Computed values

Within revPBE, TaWSe2Te2 (space group P3m1, no. 156) (remark: doubtful: the average over energy may be far from the value at the Fermi level itself, and can even change the other way) is found to have a density of states within about 0.4 eV of the Fermi level of 0.419 states/eV per atom.